Computed values

According to DFT-r2SCAN, CaPd12B4 (Im-3) has a λ at the reflectance dip of 440 nm and a reflectance R(λ$_{dip}$) of 39 %.
At the DFT-r2SCAN level, Al$_{2}$GaHf$_{3}$PdRh$_{2}$ (Amm2) shows an imaginary dielectric function ε$_{2}$ (interband only) at 0.5 eV of 27, an imaginary dielectric function ε$_{2}$ (interband only) at 0.75 eV of 16, an imaginary dielectric function ε$_{2}$ (interband only) at 1 eV of 19, an imaginary dielectric function ε$_{2}$ (interband only) at 1.25 eV of 32, an imaginary dielectric function ε$_{2}$ (interband only) at 1.5 eV of 26 and an imaginary dielectric function ε$_{2}$ (interband only) at 2 eV of 25.
At the DFT-r2SCAN level, Ni6AlSn (P4/mmm) shows a mean net atomic charge of Ni from Bader analysis of -0.43 e, a mean net atomic charge of Al from Bader analysis of 2.01 e and a mean net atomic charge of Sn from Bader analysis of 0.58 e.
At the r²SCAN+U level, MoO$_{8}$P$_{2}$Sr (P$\bar{1}$) shows a bulk modulus B$_{0}$ of 43 GPa.
According to DFT-r2SCAN, YZnGa6 (Cmmm) has a volume per atom of 18.6 A^3/atom.
According to r²SCAN+rVV10, Y4AuTe2Se (P2/m) has an occupation n_5p per Te atom of 4.6, a DOS-weighted average of E − E$_{F}$ over occupied Te 5p states of -4.02 eV, an occupation n_4p per Se atom of 4.6 and a DOS-weighted average of E − E$_{F}$ over occupied Se 4p states of -4.79 eV.
According to DFT-r2SCAN, C$_{2}$CrY$_{2}$ (C2/m) (remark: metallic, and in good metals electrons carry most of the heat) has a bulk modulus divided by modulus of rigidity of 1.62, a longitudinal wave velocity of 6.23 km/s, a transverse sound velocity of 3.63 km/s, an average acoustic velocity of 4.02 km/s, a Debye temperature of 472 K and a minimum lattice thermal conductivity κ$_{min}$ of 1.2 W/(m·K).
At the DFT-r2SCAN level, Ce$_{2}$HfLiS$_{5}$ (Cmc2$_{1}$) shows an occupation n_5d per Ce atom of 1.7, an occupation n_4f per Ce atom of 1.3, a DOS-weighted average of E − E$_{F}$ over occupied Ce 4f states of -0.87 eV, an occupation n_5d per Hf atom of 2.7, an occupation n_3p per S atom of 4.7 and a DOS-weighted average of E − E$_{F}$ over occupied S 3p states of -4.33 eV.
According to DFT-r2SCAN, I$_{6}$O$_{18}$Rb$_{2}$Ti (R$\bar{3}$) has an electron band mass of 4.10 m_e.
At the r²SCAN+rVV10 level, Ce$_{2}$Cl$_{3}$H$_{2}$I (P3m1) shows a bulk modulus divided by modulus of rigidity of 1.63, a longitudinal wave velocity of 3.28 km/s, a transverse sound velocity of 1.91 km/s, an average acoustic velocity of 2.12 km/s, a Debye temperature of 219 K and a minimum lattice thermal conductivity κ$_{min}$ of 0.48 W/(m·K).
At the DFT-r2SCAN level, Ga$_{3}$Ni$_{4}$Ta (R$\bar{3}$m) shows a DOS at E$_{F}$ of 0.54 per eV per atom.
At the DFT-r2SCAN level, BaMo$_{3}$O$_{10}$ (P2$_{1}$/c) shows an electron DOS effective mass of 2.8 m_e, a conduction-band effective DOS at 300 K of 1.2e+20 per cm³, an energy difference between the first and second conduction bands of 0.00 eV, a m$_{h}$ of 15 m_e, a hole density-of-states effective mass of 12 m_e and a hole effective density of states (Nv) at 300 K of 1.1e+21 per cm³.
At the DFT-HSE06 level, CoPdSe4 (P21/c) shows a theoretical E$_{gap}$ of 0.00 eV.
At the r²SCAN+SOC level, O$_{13}$Rb$_{2}$Zr$_{6}$ (C2/m) shows a valence-band spin splitting of 0.00 meV, a valence-band linear Rashba/Dresselhaus spin-splitting coefficient of 0.00 eV Å, a CB spin splitting of 0.00 meV and a spin-splitting coefficient α for conduction electrons of 0.00 eV Å.
At the DFT-HSE06 level, CaNb$_{2}$O$_{8}$Pa (I$\bar{4}$) shows a theoretical smallest valence-to-conduction band separation at the same k-point of 2.06 eV.
According to DFT-r2SCAN, CuFeSnTi (F$\bar{4}$3m) has an abs. cross section per particle volume (small sphere in water, 400–700 nm) of 11 μm²/μm³ and an abs. cross section per particle volume (small sphere in water, 700–1350 nm) of 6.5 μm²/μm³.
According to DFT-r2SCAN, Cd$_{2}$OSe (Pnma) has an occupation n_4d per Cd atom of 9.9, a DOS-weighted average of E − E$_{F}$ over occupied Cd 4d states of -7.87 eV, an occupation n_2p per O atom of 5.3, a DOS-weighted average of E − E$_{F}$ over occupied O 2p states of -2.84 eV, an occupation n_4p per Se atom of 5.2 and a DOS-weighted average of E − E$_{F}$ over occupied Se 4p states of -2.14 eV.
According to DFT-HSE06, Fe$_{2}$I$_{8}$RbTl (C2/m) has a theoretical E$_{gap}$ of 2.18 eV.
According to DFT-r2SCAN, Mg$_{3}$MoN$_{4}$ (Pmn2$_{1}$) has a mean Mg Bader volume of 5.3 Å³, a mean Mo Bader volume of 11.4 Å³ and a mean N Bader volume of 18.7 Å³.
According to r²SCAN+rVV10, C22H16N2O8 (P-1) has a main component V$_{zz}$ of the EFG tensor at N of 2.30 ×10²¹ V/m², a N quadrupolar asymmetry parameter η$_{Q}$ of 0.79, a magnitude of the N quadrupole coupling constant of 1.14 MHz and a highest N NQR frequency of 1.08 MHz.
According to DFT-r2SCAN, Li2UTi2S6 (C2/m) has a magnetization M of 0.36 μB per atom.
At the DFT-r2SCAN level, B$_{8}$La$_{5}$Si$_{2}$ (P4/mbm) shows a DOS at E$_{F}$ of 0.36 per eV per atom.
According to r²SCAN+U, Cd$_{2}$F$_{8}$MnSr (I$\bar{4}$) has a hole effective density of states (Nv) at 300 K of 9.8e+20 per cm³, a splitting between the top valence band and the next same-spin band of 0.01 eV and a ΔE to VB top of opposite spin of 1.69 eV.
At the DFT-r2SCAN level, AgBiF$_{2}$O (Cmcm) shows a stiffness matrix element C$_{44}$ of 31.6 GPa, a stiffness matrix element C$_{55}$ of 31.2 GPa and a stiffness matrix element C$_{66}$ of 23.1 GPa.